{"compound": "bilayer of H-MoSTe (S-Mo-Te from the bottom) midway between AbA BaB and AbA CbC stacking", "system": "sites lettered from the bottom, anions in capitals", "method": "rev-vdW-DF2", "remark": "not checked against measurements; rough, as the gap is nearly or fully closed", "electrostatic potential of the top vacuum region relative to the bottom one [mV]": 2545.9}
{"compound": "bilayer of GaSe-type Ga2SSe (Se-Ga-Ga-S from the bottom) on ZrS2 in AbC BccB stacking", "system": "sites lettered from the bottom, anions in capitals, strained to a common lattice", "method": "optB86b-vdW", "remark": "not checked against measurements", "electrostatic potential of the top vacuum region relative to the bottom one [mV]": -181.8, "rigid-layer shear mode frequency [cm^-1]": 13.1, "layer-breathing phonon frequency with the layers treated as rigid [cm^-1]": 33.2}
{"compound": "parallel bilayer of CdI2-type ZnBr2 on ZrS2 midway between AbC AbC and AbC BcA stacking", "system": "sites lettered from the bottom, anions in capitals, strained to a common lattice", "method": "HSE06-D3(BJ) on r2SCAN+rVV10 geometries", "remark": "not checked against measurements", "electrostatic potential of the top vacuum region relative to the bottom one [mV]": 55.7}
{"compound": "a bilayer of GaSe-type GaInS2 (S-Ga-In-S from the bottom) on GaSe midway between AbbA BccB and AbbA CaaC stacking", "system": "sites lettered from the bottom, anions in capitals, strained to a common lattice", "method": "rev-vdW-DF2", "remark": "not checked against measurements", "electrostatic potential of the top vacuum region relative to the bottom one [mV]": -335.9}
{"compound": "single-layer HfSe2 capped with an oppositely oriented CdCl2 monolayer in the AbC BaC arrangement", "system": "sites lettered from the bottom, anions in capitals, strained to a common lattice", "method": "optB86b-vdW", "remark": "not checked against measurements", "electrostatic potential of the top vacuum region relative to the bottom one [mV]": 28.5, "rigid-layer shear mode frequency [cm^-1]": 12.6, "layer-breathing phonon frequency with the layers treated as rigid [cm^-1]": 29.2}
{"compound": "a bilayer of MoSSe (S-Mo-Se from the bottom) on MoSSe (Se-Mo-S from the bottom) in AbA BcB stacking", "system": "at -2% biaxial strain, sites lettered from the bottom, anions in capitals", "method": "rev-vdW-DF2", "remark": "not checked against measurements", "electrostatic potential of the top vacuum region relative to the bottom one [mV]": -70.3, "rigid-layer shear mode frequency [cm^-1]": 20.1, "layer-breathing phonon frequency with the layers treated as rigid [cm^-1]": 33.2, "splitting between the two highest valence bands at K [meV]": 72, "mean on-site electrostatic potential of the top layer with respect to that of the bottom layer [mV]": -68.1}
{"compound": "antiparallel bilayer of CdI2-type ZnBr2 on SnS2 midway between AbC AcB and AbC BaC stacking", "system": "sites lettered from the bottom, anions in capitals, strained to a common lattice", "method": "optB86b-vdW", "remark": "not checked against measurements", "electrostatic potential of the top vacuum region relative to the bottom one [mV]": 103.0}
{"compound": "a bilayer of PtSSe (S-Pt-Se from the bottom) on PtSe2 in AbC AbC stacking", "system": "sites lettered from the bottom, anions in capitals, strained to a common lattice", "method": "HSE06-D3(BJ) on r2SCAN+rVV10 geometries", "remark": "not checked against measurements", "electrostatic potential of the top vacuum region relative to the bottom one [mV]": 581.1}
{"compound": "bilayer of GaSe-type GaInS2 (S-In-Ga-S from the bottom) on HfSe2 in AbC BccB stacking", "system": "sites lettered from the bottom, anions in capitals, strained to a common lattice", "method": "optB86b-vdW", "remark": "not checked against measurements", "electrostatic potential of the top vacuum region relative to the bottom one [mV]": 289.8, "rigid-layer shear mode frequency [cm^-1]": 11.4, "layer-breathing phonon frequency with the layers treated as rigid [cm^-1]": 28.0}
{"compound": "antiparallel bilayer of GaSe-type AlSe on GaSe midway between AbbA BaaB and AbbA CbbC stacking", "system": "sites lettered from the bottom, anions in capitals, strained to a common lattice", "method": "rev-vdW-DF2", "remark": "not checked against measurements", "electrostatic potential of the top vacuum region relative to the bottom one [mV]": 36.4}
{"compound": "parallel bilayer of CdCl2 on ZrSe2 midway between AbC AbC and AbC BcA stacking", "system": "sites lettered from the bottom, anions in capitals, strained to a common lattice", "method": "rev-vdW-DF2", "remark": "not checked against measurements", "electrostatic potential of the top vacuum region relative to the bottom one [mV]": 54.8}
{"compound": "bilayer of GaSe-type Ga2SSe (Se-Ga-Ga-S from the bottom) on PtSe2 in AbC CbbC stacking", "system": "sites lettered from the bottom, anions in capitals, strained to a common lattice", "method": "rev-vdW-DF2", "remark": "not checked against measurements", "electrostatic potential of the top vacuum region relative to the bottom one [mV]": -174.0}
{"compound": "bilayer of H-MoSeTe (Se-Mo-Te from the bottom) in AbA BcB stacking", "system": "sites lettered from the bottom, anions in capitals", "method": "rev-vdW-DF2", "remark": "not checked against measurements", "electrostatic potential of the top vacuum region relative to the bottom one [mV]": 1215.2, "rigid-layer shear mode frequency [cm^-1]": 17.8, "layer-breathing phonon frequency with the layers treated as rigid [cm^-1]": 27.5}